Computed values

## CuMgNiCoSe4 in P2_1/m, No. 11
r2SCAN+rVV10 results
remark: the magnetic order is undecided
total magnetic moment per atom: 0.3 μB/atom

## Fe2GeO5 in Pnnm
HSE results
highest magnetic moment on any atom: 3.99 Bohr magnetons
magnetisation μ0M: 0.00 T
ferromagnetic stabilization energy relative to the lowest competing magnetic order: -119 meV per magnetic atom

## LaBiOSeS in P4/nmm
HSE06 with spin-orbit coupling results
difference between the direct and fundamental band gaps (HSE06+SOC): 0.00 eV
HSE06 band gap reduction due to spin-orbit coupling: 0.64 eV

## potassium titanium telluride KTiTe2 in Cm, No. 8
r2SCAN+rVV10 results
mean atomic volume: 30 Å³ per atom